We ran PBE0-D3(BJ) on gaseous GeCl3(OCH2CF3) and found that its dipole moment is 1.64 D, its HOMO energy is -9.40 eV, its computed HOMO-LUMO gap is 7.27 eV, its zero-point energy is 137.6 kJ/mol, its standard entropy at 298 K is 466 J/(mol K) and its harmonic wavenumber of the strongest infrared band is 1195 cm-1. We ran PBE0-D3(BJ) on gaseous WCl5(OSiMe3) and found that its dipole moment is 5.33 D, its HOMO energy is -8.60 eV, its computed HOMO-LUMO gap is 3.94 eV, its zero-point energy is 321.1 kJ/mol, its standard entropy at 298 K is 586 J/(mol K) and its harmonic wavenumber of the strongest infrared band is 951 cm-1. We ran PBE0-D3(BJ) on gaseous InMe2(dmae) (dmae: 2-dimethylaminoethoxo) and found that its dipole moment is 4.35 D, its HOMO energy is -6.20 eV, its computed HOMO-LUMO gap is 5.75 eV, its zero-point energy is 565.3 kJ/mol, its standard entropy at 298 K is 486 J/(mol K) and its harmonic wavenumber of the strongest infrared band is 1157 cm-1. We ran ωB97X-D3(BJ) on gaseous Si(OSiH3)3(SiCl2(CH2CH2CH3)) and found that its dipole moment is 1.89 D. When gaseous MoOI2 is calculated with ωB97X-D3(BJ), the dipole moment is 0.17 D. We ran ωB97M-V without VV10//ωB97X-D3(BJ) on gaseous SnMeI2 (name: diiodo(methyl)tin) and found that its dipole moment is 2.56 D. When gaseous Ru(SiH3)Cl(CO)3 is calculated with ωB97X-D3(BJ), the dipole moment is 2.77 D. When gaseous Te(nPr)Cl is calculated with PBE0-D3(BJ), the dipole moment is 2.57 D, the HOMO energy is -6.14 eV, the computed HOMO-LUMO gap is 3.98 eV, the zero-point energy is 249.2 kJ/mol, the standard entropy at 298 K is 373 J/(mol K) and the harmonic wavenumber of the strongest infrared band is 3130 cm-1. When gaseous Pt(OH) (name: hydroxoplatinum) is calculated with ωB97M-V without VV10//ωB97X-D3(BJ), the dipole moment is 2.37 D. We ran scalar-relativistic r2SCAN on a single gas-phase pair of neutral Ti and Se atoms (lowest state found, a positive value means Se is the positive end of the dipole) and found that its dipole moment (2 Å apart) is -4.58 D. We ran PBE0-D3(BJ) on gaseous TiCl2(OiPr)2 and found that its dipole moment is 5.22 D, its HOMO energy is -8.41 eV, its computed HOMO-LUMO gap is 6.42 eV, its zero-point energy is 524.3 kJ/mol, its standard entropy at 298 K is 539 J/(mol K) and its harmonic wavenumber of the strongest infrared band is 1159 cm-1. We ran ωB97X-D3(BJ) on gaseous Si(CH3)3(NHSiH2OSiH2OSi(CH3)3) and found that its dipole moment is 1.50 D. We ran scalar-relativistic r2SCAN on a single gas-phase pair of neutral Ti and Sn atoms (lowest state found, a positive value means Sn is the positive end of the dipole) and found that its dipole moment (0.6 Å apart) is -3.63 D, its dipole moment (0.7 Å apart) is -2.47 D, its dipole moment (0.8 Å apart) is -1.80 D, its dipole moment (0.9 Å apart) is -3.67 D, its dipole moment (1 Å apart) is -4.51 D and its dipole moment (1.1 Å apart) is -6.36 D. We ran PBE0-D3(BJ) on gaseous IrH(CO)4 and found that its dipole moment is 0.58 D, its HOMO energy is -7.63 eV, its computed HOMO-LUMO gap is 6.43 eV, its zero-point energy is 108.6 kJ/mol and its standard entropy at 298 K is 412 J/(mol K). When gaseous SnCl4(OMe2) (name: tetrachloro(dimethyl ether)tin) is calculated with ωB97M-V without VV10//ωB97X-D3(BJ), the dipole moment is 5.23 D. When gaseous [Y(OSiMe3)3]2 is calculated with PBE0-D3(BJ), the dipole moment is 0.01 D, the HOMO energy is -7.40 eV, the computed HOMO-LUMO gap is 6.65 eV, the zero-point energy is 1811.8 kJ/mol, the standard entropy at 298 K is 1324 J/(mol K) and the harmonic wavenumber of the strongest infrared band is 964 cm-1.